r2SCAN predicts that Na3In3SnO8 (R-3m, no. 166) has a Vzz at the Na nucleus of -0.54 ×10²¹ V/m², a Na quadrupolar asymmetry parameter ηQ of 0.50, an abs(CQ) for Na of 1.37 MHz, a max. NQR freq. (Na) of 0.711 MHz, a Vzz at the In nucleus of 7.13 ×10²¹ V/m² and an In quadrupolar asymmetry parameter ηQ of 0.06.

r²SCAN+rVV10 shifted to the HSE06 gap predicts that C13H10F2N2O3 (P-1) has a lowest photon energy with direct absorption coefficient α_dir ≥ 1 μm⁻¹ of 4.37 eV, a calculated absorption threshold measured from the band-gap energy of 0.05 eV, a lowest photon energy with direct absorption coefficient α_dir ≥ 10 μm⁻¹ of 4.94 eV, an α_dir(589 nm) of 0.00 per μm and a theoretical maximum power conversion efficiency of a 0.5 μm thick solar cell from direct absorption of 0.0 %.